With rev-vdW-DF2, we obtain for the band of the Si-O stretch of OH bonded to Si (mixed with the bend of OH bonded to Si; motion of the slab's own bonds; the lower in wavenumber of 2 such; 3 modes per cell) at the reacting site before the step Sn-O-H* + HfCl4 → Sn-O-HfCl3* + HCl (earlier: SnCl4 binds at O-H and loses Cl as HCl, then H2O replaces the grafted group's Cl with OH, releasing HCl (three times)) on (101) surface of α-cristobalite SiO2 with 4.9 Q³ silanols/nm² (1.6 nm² cell) (remark: not checked against measurements) an integrated IR absorption intensity per cell, polarised along the surface normal of 300 km/mol.